According to r²SCAN, cubic Ni₃Zn [Pm-3m] has an average volume per atom of 11.0 Å^3/atom.